First-principles data

Task: estimate the r²SCAN ΔSCF result for amorphous gallium-zinc oxide (5:1 Ga:Zn) (defect-free, quenched sample 6) (remark: such values missed their lab check; a learned potential made the glass).
Answer: shift in the mean binding-energy separation (O 1s minus Ga 2p) with respect to crystalline β-Ga2O3 -0.13 eV and Δ[E_B(O 1s) − E_B(Zn 2p)] (mean binding energies, relative to crystalline ZnO) 0.13 eV

Q: What does HSE06 ΔSCF on r²SCAN geometries give for amorphous Ga2O3 (defect-free, quenched sample 7) (remark: such values missed their lab check; a learned potential made the glass)?
A: The shift in the mean binding-energy separation (O 1s minus Ga 2p) with respect to crystalline β-Ga2O3 is -0.08 eV.